Simulation summary

At the rVV10 level, trigonal PtWS3Se (space group P3m1, no. 156) shows a lowest q = 0 optical phonon frequency ν_opt (minus sign if imaginary) of 28.12 1/cm.

At the GGA-PBEsol level, tetragonal CrV5 (space group P4/mmm, no. 123) (in the unit cell of Ta5Cr) (remark: doubtful) shows a lowest q = 0 optical phonon frequency ν_opt (minus sign if imaginary) of 38.14 1/cm.

Experiment gives unstrained ZrO2 (phase not stated) an electronic permittivity of 4.84 and a refractive index of 2.19. At the GGA-PBEsol level, ZrO2 (space group C2/m) (on the lattice of TiO2) shows a lowest q = 0 optical phonon frequency ν_opt (minus sign if imaginary) of -264.1 1/cm, a mean electronic dielectric constant ε∞ of 4.589 and a mean long-wavelength refractive index of 2.142.

At the r²SCAN level, orthorhombic InGaAsSb (space group Pmm2, no. 25) (remark: metallic, and in good metals electrons carry most of the heat; the lattice part leaves out scattering by electrons, so may be too high) shows a lowest q = 0 optical phonon frequency ν_opt (minus sign if imaginary) of 52.99 1/cm, a direction-averaged lattice contribution to the thermal conductivity at 300 K of 15.50 W/mK and a mean κ_lat of the monoisotopic crystal at T = 300 K of 15.62 W/mK.

According to GGA-PBEsol, orthorhombic ordered Cd0.25Mg0.75Se (space group Pmm2, no. 25) has a lowest q = 0 optical phonon frequency ν_opt (minus sign if imaginary) of 45.06 1/cm, a mean electronic dielectric constant ε∞ of 5.296 and a mean long-wavelength refractive index of 2.301.

According to PET-MAD-S 1.6 (machine-learned potential), hexagonal AlNb4SiN2 (space group P-6m2, no. 187) has a lowest q = 0 optical phonon frequency ν_opt (minus sign if imaginary) of 89.96 1/cm.

At the HSE06+D3(BJ) level, rhombohedral Bi2Te3 (space group R-3m) (+3% uniaxial strain along [11-20], other dimensions held) shows a lowest q = 0 optical phonon frequency ν_opt (minus sign if imaginary) of 40.32 1/cm.

According to GGA-PBEsol, wurtzite BeTe (space group P63mc) (at 1 GPa) has a lowest q = 0 optical phonon frequency ν_opt (minus sign if imaginary) of 64.98 1/cm, a direction-averaged lattice contribution to the thermal conductivity at 300 K of 71.67 W/mK, a κL perpendicular to c at 300 K of 73.03 W/mK, a c-axis lattice thermal conductivity at 300 K of 68.94 W/mK and a mean κ_lat of the monoisotopic crystal at T = 300 K of 135.8 W/mK.